Calculated properties

- amorphous SiO2 with 4.1 OH per nm², band of the Si-O stretch of OH bonded to Si (mixed with the Si-O stretch of O bonded to Hf and Si; motion of the slab's own bonds; 2 modes per cell) at the reacting site after the step O-H* + O-Hf(C5H5)(NMe2)2* → (O)2Hf(C5H5)(NMe2)* + HNMe2 (earlier: HfCp(NMe2)3 binds at O-H and loses NMe2 as HNMe2), 1.5 nm² cell: DFT-PBEsol (remark: one small patch, and a learned potential made the glass; the product may have lower forms) average length of the stretching bonds 1.614 Å
- clean Si(001)-(2×1) surface, band of the Ge-H stretch of GeH bonded to three Si (one mode per cell) at the reacting site after the step SiH4(g) → SiH3* + H* (at neighbouring atoms of two dimers in one row (bare Ge and bare Ge)), A$_{cell}$ = 2.4 nm²: DFT-PBEsol (remark: the product may have lower forms) average length of the stretching bonds 1.551 Å